{"formula": "ordered Cs0.5Rb0.5KSe3", "sg": "Cm", "xc": "revPBE", "remark": "doubtful: it includes the strain energy of another functional's geometry", "mixing energy relative to RbKSe3 and CsKSe3 in the P1 structure [meV atom⁻¹]": -3.844}